Simulation summary

We ran PET-OMat-S (machine-learned potential) on AuCu$_2$Sn (No. 156) and found that its heat of formation is 0.18 eV per atom.

When Li$_2$HgSnTeSe$_3$ (No. 8) is calculated with DFT (r2SCAN), the heat of formation is -0.74 eV per atom.

We ran hybrid DFT (HSE06) on AgCuAl$_4$ (No. 166) (remark: doubtful: it includes the strain energy of another functional's geometry) and found that its heat of formation is -0.07 eV per atom.

When Pt$_2$AuCu$_5$ (No. 139) is calculated with DFT (PBEsol), the heat of formation is -0.09 eV per atom.